Simulation summary

Task: estimate the r²SCAN result for Al interstitial in a-Al3O3N (defect charge +3, ensemble average over cells) (remark: a learned potential made the glass).
Answer: atoms-in-molecules charge of Al at the migration TS 2.55 e, total spin moment at the transition state (TS) of the hop 0 Bohr magnetons, nearest-neighbor distance of Al at the transition state of migration 1.71 Å and network deformation energy of the glass in the activated state of the diffusion hop 6.94 eV

Task: estimate the r²SCAN on r²SCAN+rVV10 geometries result for an Al atom (in CH3AlCl; bonded to C and Cl, and to 2 N of the surface) of the adsorbed product of the step N-H* + AlMe2Cl → N-AlMeCl* + CH4 on AlN(10-10) with coadsorbed NH2 and H, one on each first-layer Al and N atom, respectively (surface concentration Γ = 1.08 nm⁻²) (remark: the product may have lower forms).
Answer: Bader atomic charge q(Al) in the electronic ground state 2.36 e, final-state partial charge on Al from Bader analysis, including the charge of the core hole 2.53 e and increase in the adsorbate's Bader electron population with the core hole (an overestimate of the charge transfer) 0.40

Task: estimate the r²SCAN on r²SCAN+rVV10 geometries result for an Al atom (bonded to 2 C and Cl) of gaseous chlorodiethylaluminium (AlEt2Cl) (isolated-molecule calculation).
Answer: Bader atomic charge q(Al) in the electronic ground state 2.24 e and final-state partial charge on Al from Bader analysis, including the charge of the core hole 2.24 e

Task: estimate the r²SCAN on r²SCAN+rVV10 geometries result for an Al atom (bonded to H and 2 C) of gaseous hydridodimethylaluminium (AlHMe2) (isolated-molecule calculation).
Answer: Bader atomic charge q(Al) in the electronic ground state 2.21 e and final-state partial charge on Al from Bader analysis, including the charge of the core hole 2.23 e

Task: estimate the r²SCAN on r²SCAN+rVV10 geometries result for a surface Al atom (bonded to 6 Ru and 3 Al, and to C and Ru of the adsorbate; level with the adsorbate-free surface's top heavy atom) beside intact adsorbed tricarbonyl(1,3-cyclohexadiene)ruthenium on clean RuAl(110) surface (surface concentration Γ = 1.00 nm⁻²).
Answer: Bader atomic charge q(Al) in the electronic ground state 1.92 e and final-state partial charge on Al from Bader analysis, including the charge of the core hole 0.54 e

Q: What does r²SCAN on r²SCAN+rVV10 geometries give for a surface Al atom (bonded to 5 O; 1.5 Å below the adsorbate-free surface's top heavy atom) beside intact adsorbed MoF6 on clean (0001)-oriented α-Al2O3 surface (surface concentration Γ = 0.73 nm⁻²) (remark: partly dissociated, with a bond stretched by over 18%; at best metastable, as a reacted form is lower; a bond of the surface opens)?
A: The Bader atomic charge q(Al) in the electronic ground state is 2.50 e and the final-state partial charge on Al from Bader analysis, including the charge of the core hole is 2.95 e.

Task: estimate the r²SCAN on r²SCAN+rVV10 geometries result for an Al atom (in C4H10Al; bonded to 2 C, and to 2 O of the surface) of the adsorbed product of the step O-H* + AlEt3 → O-AlEt2* + C2H6 on α-cristobalite SiO2(101) with 4.9 single silanols per nm² (coverage 0.61 per nm²) (remark: the product may have lower forms).
Answer: Bader atomic charge q(Al) in the electronic ground state 2.36 e, final-state partial charge on Al from Bader analysis, including the charge of the core hole 2.53 e and increase in the adsorbate's Bader electron population with the core hole (an overestimate of the charge transfer) 0.22

Q: What does r²SCAN on r²SCAN+rVV10 geometries give for a surface Al atom (bonded to 9 Al, and to Zn of the adsorbate; 0.1 Å above the adsorbate-free surface's top heavy atom; one of 3 alike) beside reacted ZnEt2 (split into C2H5Zn (on Al) and C2H5 (on Al)) on clean Al(111) surface (surface concentration Γ = 0.91 nm⁻²) (remark: other products may be lower)?
A: The Bader atomic charge q(Al) in the electronic ground state is 0.18 e and the final-state partial charge on Al from Bader analysis, including the charge of the core hole is -1.30 e.

Task: estimate the r²SCAN result for an extra Al atom in amorphous Ir45Ta55 (relaxed from the largest voids, mean over sites) (remark: a learned potential made the glass).
Answer: Bader charge of Al at its equilibrium site 1.64 e, Bader volume of Al at its equilibrium site 7.0 Å3, magnetic moment of Al at rest 0.0 Bohr magnetons and nearest-neighbour distance from Al at its equilibrium position 2.46 Å

Q: What does r²SCAN give for an extra Al atom in organosilicate glass (SiCOH) with CH2 as a quarter of its bridges (charge state 0, ground-state site in each structural model, averaged over models) (remark: the glass is a bond-switching model)?
A: The Bader charge on the Al atom is 1.63 e and the total magnetic moment is 1 Bohr magnetons.

Q: What does r²SCAN on r²SCAN+rVV10 geometries give for a surface Al atom (bonded to 6 Ni and 4 Al, and to C of the adsorbate; 0.1 Å above the adsorbate-free surface's top heavy atom; one of 2 alike) beside intact adsorbed thiophene on clean NiAl(110) surface (surface concentration Γ = 1.08 nm⁻²)?
A: The Bader atomic charge q(Al) in the electronic ground state is 1.83 e and the final-state partial charge on Al from Bader analysis, including the charge of the core hole is 0.51 e.

Q: What does r²SCAN give for Al interstitial in a-La2Si2O7 (defect charge +1, ensemble average over cells) (remark: a learned potential made the glass)?
A: The Bader charge of Al at the start of migration is 1.87 e, the net magnetic moment (spin) before the hop is 0 Bohr magnetons, the dNN(Al) in the initial state of migration is 1.81 Å and the initial-state strain energy of the glass matrix for migration is 5.00 eV.

Task: estimate the r²SCAN on r²SCAN+rVV10 geometries result for an Al atom (in C4H10Al; bonded to 2 C, and to Ge of the surface) of reacted AlEt3 (split into C4H10Al (on Ge) and C2H5 (on Si)) on uncovered (100) face of Si0.5Ge0.5, reconstructed into asymmetric dimers with primitive (2×2) periodicity (surface concentration Γ = 0.82 nm⁻²) (remark: one random arrangement of the alloy; other products may be lower).
Answer: Bader atomic charge q(Al) in the electronic ground state 2.08 e, final-state partial charge on Al from Bader analysis, including the charge of the core hole 1.49 e and increase in the adsorbate's Bader electron population with the core hole (an overestimate of the charge transfer) 1.02